{"compound": "4H-SiC", "space_group": "P63mc", "system": "As on Si's site next to Ti on Si's site, in its lowest form at each charge", "method": "DD-r²SCAN", "remark": "not checked against measurements", "P_min (q = 0), lowest principal value of the elastic dipole tensor Pij (P > 0 for expansion) [eV]": 9.1, "P2 (q = 0), elastic dipole tensor eigenvalue with P1 ≤ P2 ≤ P3 (positive for expansion) [eV]": 14.3, "elastic dipole tensor, max. principal value (q = 0, > 0 for expansion) [eV]": 16.8}